Mn substituting for Ni at the Σ9 (221)[1-10] symmetric tilt grain boundary in CsCl-type NiAl, substituting on the most compressed Ni site, one solute atom per 0.74 nm²
functional: r2SCAN meta-GGA
remark: not checked against measurements
E<sub>seg</sub> relative to a substitutional site in bulk NiAl (negative if bound): -0.44 eV